| Compound | Case | Functional | Remark | Integrated IR absorption intensity per cell, polarised along the surface normal [km/mol] |
|---|---|---|---|---|
| hydroxylated monoclinic HfO2(001), with 7.6 bridging OH per nm² | band of the Hf-O stretch of OH bonded to two Hf (mixed with the antisymmetric Hf-O stretch of O bonded to three Hf; bend of OH bonded to two Hf; one mode per cell) at the reacting site before the step O-H* + (O)2HfCl2* → (O)3HfCl* + HCl (earlier: HfCl4 binds at O-H and loses Cl as HCl, then the grafted group loses Cl as HCl to another O-H; one surface proton had also moved), 1.1 nm² cell | r²SCAN+rVV10 | not checked against measurements; less sure, as it couples to atoms that were held | 12 |